{"formula": "bare TiN(100) slab", "case": "tricarbonyl(2,3-dimethylbutadiene)ruthenium adsorbed on a full inhibitor layer of pyridine (bound by pyridine → C5H4N* + ½ H2; 4.5 per nm²), 1.78 nm² supercell", "xc": "r2SCAN+rVV10", "remark": "its electronic state is in doubt", "nearest-neighbor distance from the molecule's H to inhibitor C [Å]": 2.53, "height of the precursor Ru atom above the topmost heavy atom of the undisturbed layer [Å]": 3.4, "Bader charge of the adsorbate [e]": -0.01}
{"formula": "fragmentation of WO into tungsten and oxygen atoms in the vapor phase", "xc": "PBE0-D3(BJ)//ωB97X-D3(BJ)", "remark": "not checked against measurements; includes a large, rough spin-orbit shift; a ground state's spin is unsure", "BDE(0 K) [eV]": 6.81}
{"formula": "CH₂C* dissociation into CH₂* and C* on Rh(111)", "xc": "rev-vdW-DF2", "stretched C–C distance of the dissociating bond in the transition state [Å]": 1.95, "abs(ν_imag) at the TS, rigid slab [cm⁻¹]": 395, "q_Bader(ads) at the TS [e]": -0.47, "ZPE(TS) − ZPE(reactant state) [eV]": -0.09}
{"formula": "amorphous In-Ga mixed oxide with a molar In-to-Ga ratio of 1:5", "case": "Ga atom (bonded to 4 O at 1.83 to 1.89 Å) (the highest in coupling of 3 such), quenched structure 1, no defects", "xc": "r2SCAN meta-GGA", "remark": "such values missed their lab check; a learned potential made the glass", "⁷¹Ga quadrupolar coupling constant C_Q [MHz]": 17.8, "η (EFG)": 0.40}
{"formula": "MgCu2-type Al₂Lu", "case": "geometry optimized at the r²SCAN level", "xc": "LAK", "resistivity–mean free path product, constant-λ approximation [×10⁻¹⁶ Ω m²]": 14.0}
{"formula": "bare Ru(0001) substrate", "case": "ordered monolayer of the thiol C12H26S (R-SH → RS* + ½ H2, R = dodecyl), molecular coverage 5.29 nm⁻², 1 per periodic cell", "xc": "BEEF-vdW on rev-vdW-DF2 geometries", "remark": "not checked against measurements", "monolayer formation energy per molecule from the uncoated substrate and the vapor (negative values favorable) [eV]": -2.62, "substrate work function before coating [eV]": 5.23}
{"formula": "N occupying the oxygen site in underdense a-InGaZnO₄ (ρ = 5.53 g cm⁻³)", "case": "O site originally coordinated by Ga (1.85 Å) and two Zn (1.87 and 1.97 Å)", "xc": "HISS", "remark": "a learned potential made the glass; not checked against measurements, and a related check on crystals missed; a single hole may be bound too weakly; one site in one model", "effective correlation energy U_eff [eV]": 1.30}
{"formula": "a 2-atom Pd cluster on Si(111), with one CH3 on each top Si atom", "case": "lowest flat-lying form", "xc": "r2SCAN+rVV10", "remark": "a lower flat form between the capping groups may have been missed; a lower structure may have been missed", "shortest Pd-Pd distance in the cluster [Å]": 2.60, "shortest distance to a surface H atom [Å]": 1.82, "overall charge state of the cluster from Bader charge analysis [e]": 0.00, "net spin magnetisation of the cluster by Hirshfeld partitioning [μB]": 0.0, "adhesion energy relative to the free cluster frozen in its supported geometry (positive = bound) [eV]": 1.38}